First-principles data

Task: estimate the GAM result for Ag12Sn3Sb (Fmm2) (remark: doubtful: it includes the strain energy of another functional's geometry).
Answer: excess enthalpy over a mechanical mixture of Pmmn Ag3Sn and Pmmn Ag3Sb -0.837 meV atom⁻¹